First-principles data

Compound  Case  Theory  Remark  Result
reaction Ru(C2H4)Cp(CO)2* → RuCp(CO)2* + C2H4* on Ru(0001)  -  harmonic transition-state theory on RPBE//rev-vdW-DF2  a ligand is bound by another atom than usual; an adsorbate's ring lies on the surface, and has nearly left its metal; the path may rise further; only an estimate, as no saddle converged  log10 of the forward rate constant in s⁻¹ at 200 °C 4.3; log10 of the forward rate constant in s⁻¹ at 300 °C 5.7; log10 of the forward rate constant in s⁻¹ at 400 °C 6.7
reaction Al(CH3)(Cp)* → Al(Cp)* + CH3* on Al-terminated Ni2Al3(10-11)  -  harmonic transition-state theory on RPBE//rev-vdW-DF2  the barrier may be too low, as DFT didn't follow the whole path  log10 of the forward rate constant in s⁻¹ at 200 °C 12.9; log10 of the forward rate constant in s⁻¹ at 300 °C 13.1; log10 of the forward rate constant in s⁻¹ at 400 °C 13.1; base-10 logarithm of the per-site reverse rate constant in s⁻¹ at 300 °C and unit coverages 2.8
reaction Co(Me-amd)2* → Co(CH3NC(CH2)NCH3)(Me-amd)* + H* on Si-terminated CoSi2(111) precovered with 6.1 I per nm²  1.49 nm² cell, Me-amd: N,N'-dimethylacetamidinate  harmonic transition-state theory on r2SCAN+rVV10//rev-vdW-DF2  the same calculation in rev-vdW-DF2 missed its lab check on clean surfaces' barriers; an adsorbed state may be short-lived; the surface itself rearranges; the search may have missed a lower arrangement of the layer; may be too fast, as any rise to the separated fragments isn't counted; may be bound too weakly, as this method favours another spin  log10 of the forward rate constant in s⁻¹ at 200 °C -9.9; log10 of the forward rate constant in s⁻¹ at 300 °C -6.3; log10 of the forward rate constant in s⁻¹ at 400 °C -3.7
the reaction CH2CHCCH* → CH2CHCC* + H* on Si/Ti-terminated C54-TiSi2(131) (axes a < b < c)  -  harmonic transition-state theory on r2SCAN+rVV10//rev-vdW-DF2  the same calculation in rev-vdW-DF2 missed its lab check on barriers  log10 of the forward rate constant in s⁻¹ at 200 °C 1.9; log10 of the forward rate constant in s⁻¹ at 300 °C 3.9; log10 of the forward rate constant in s⁻¹ at 400 °C 5.4; base-10 logarithm of the per-site reverse rate constant in s⁻¹ at 300 °C and unit coverages 6.0; common logarithm of the reaction probability per molecule striking the surface from the gas at 300 °C 0.0
reaction Al(acac)(CH3)* → Al(CH3)* + acac* on Al/Cu-terminated η2-CuAl(001) (axes b < c < a)  acac: acetylacetonate  harmonic transition-state theory on optB88-vdW//rev-vdW-DF2  the same calculation in rev-vdW-DF2 missed its lab check on barriers  log10 of the forward rate constant in s⁻¹ at 200 °C -3.7; log10 of the forward rate constant in s⁻¹ at 300 °C -0.4; log10 of the forward rate constant in s⁻¹ at 400 °C 2.0; base-10 logarithm of the per-site reverse rate constant in s⁻¹ at 300 °C and unit coverages 8.1
SiF* → F* + Si* step on HfSi(210) terminated by Si (axes b < c < a)  -  harmonic transition-state theory on RPBE//rev-vdW-DF2  -  log10 of the forward rate constant in s⁻¹ at 200 °C 11.5; log10 of the forward rate constant in s⁻¹ at 300 °C 11.7; log10 of the forward rate constant in s⁻¹ at 400 °C 11.9; base-10 logarithm of the per-site reverse rate constant in s⁻¹ at 300 °C and unit coverages 4.7
N2H4(ads) → NH2NH(ads) + H(ads) on Ir(111) at a CO precoverage of 7.8 nm⁻²  cell cross-section 1.03 nm^2  harmonic transition-state theory on rev-vdW-DF2  this method missed its lab check on clean surfaces' barriers; the layer rearranges into a higher form than its reference, and a lower one may exist  log10 of the forward rate constant in s⁻¹ at 200 °C 5.7; log10 of the forward rate constant in s⁻¹ at 300 °C 7.0; log10 of the forward rate constant in s⁻¹ at 400 °C 7.9; base-10 logarithm of the per-site reverse rate constant in s⁻¹ at 300 °C and unit coverages 5.7
surface reaction Si3H8_ad → SiH3SiHSiH3_ad + H_ad on Si-terminated NiSi2(111) in the presence of 15.6 coadsorbed Ni per nm²  cell cross-section 1.15 nm^2  harmonic transition-state theory on rev-vdW-DF2  this method missed its lab check on clean surfaces' barriers; an adsorbate has partly split; it may split as it lands; the barrier may be far too high, as the path may not begin at the reactant's lowest pose  log10 of the forward rate constant in s⁻¹ at 200 °C 8.2; log10 of the forward rate constant in s⁻¹ at 300 °C 9.1; log10 of the forward rate constant in s⁻¹ at 400 °C 9.7
the reaction SiH3CH3* → SiH2CH3* + H* on Si-terminated PtSi(011) (axes b < a < c) precovered with 4.4 PF3 per nm²  1.58 nm² cell  harmonic transition-state theory on RPBE//rev-vdW-DF2  the layer rearranges into a lower form than its reference; the layer has a lower arrangement that the search missed; counts from the reactant's rearranged layer; the search may have missed a lower arrangement of the layer; the reactant is unbound in this method, so this means little  log10 of the forward rate constant in s⁻¹ at 200 °C 0.0; log10 of the forward rate constant in s⁻¹ at 300 °C 1.9; log10 of the forward rate constant in s⁻¹ at 400 °C 3.2
the reaction SiH3SiH* → SiH3* + SiH* on Si/Ti-terminated Ti5Si3(0001)  -  harmonic transition-state theory on rev-vdW-DF2  this method missed its lab check on barriers; the program warned about an electronic state; an earlier saddle may be higher  log10 of the forward rate constant in s⁻¹ at 200 °C 10.1; log10 of the forward rate constant in s⁻¹ at 300 °C 10.5; log10 of the forward rate constant in s⁻¹ at 400 °C 10.7; base-10 logarithm of the per-site reverse rate constant in s⁻¹ at 300 °C and unit coverages 0.8
surface reaction MoO2I2_ads → MoO2I_ads + I_ads on Mo(321) with 10.8 × 10¹⁴ cm⁻² of preadsorbed O  cell cross-section 1.11 nm^2  harmonic transition-state theory on RPBE//rev-vdW-DF2  the layer rearranges into a higher form than its reference, and a lower one may exist; it may split as it lands; may be too fast, as any rise to the separated fragments isn't counted  log10 of the forward rate constant in s⁻¹ at 200 °C 9.5; log10 of the forward rate constant in s⁻¹ at 300 °C 10.0; log10 of the forward rate constant in s⁻¹ at 400 °C 10.4
Si2Cl6(ads) → SiCl2SiCl3(ads) + Cl(ads) on MoSi2(112) (tetragonal, Si termination, F precoverage 12.1 nm⁻²)  cell cross-section 1.24 nm^2  harmonic transition-state theory on r2SCAN+rVV10//rev-vdW-DF2  the same calculation in rev-vdW-DF2 missed its lab check on clean surfaces' barriers; the surface itself rearranges; the layer rearranges into a higher form than its reference, and a lower one may exist; may include a further rebuilding of the surface; may be too fast, as any rise to the separated fragments isn't counted  log10 of the forward rate constant in s⁻¹ at 200 °C -40.9; log10 of the forward rate constant in s⁻¹ at 300 °C -31.8; log10 of the forward rate constant in s⁻¹ at 400 °C -25.3; log10(reaction probability per collision from the gas) at 300 °C, site blocking by the layer ignored -43.1